We ran HSE06 on V_Si near the SiO2/4H-SiC(1-100) interface (site bonded to 3 C + 1 O, 4H-SiC region, 1.1 Å from interface 2) (remark: one site in one model; its rebonding leaves an atom further out short of a bond) and found that its total spin magnetisation in charge state -3 is 1 Bohr magnetons, its min. O-C distance across vacancy (charge state -3) is 2.85 angstrom and its maximum on-site spin moment from Hirshfeld partitioning, on C, charge state -3 is 0.44 Bohr magnetons.